First-principles data

Within r2SCAN+rVV10, a neutral Ga vacancy (site 2 of 3) in InGa3Al3P7 (R3m) (42-atom cell) (remark: doubtful) is found to have a net spin moment of the cell of 1 μB.
Within MGGAC, a Zn-for-Li substitution (Zn_Li) in LiMgH₃ (R-3, no. 148) (1 of 8 replaced) (remark: doubtful: the moment doesn't fit the electron count, so bands are partly filled on this k-mesh) is found to have a net spin moment of the cell of 0.846 μB and a largest spin moment on one atom of 0.227 μB.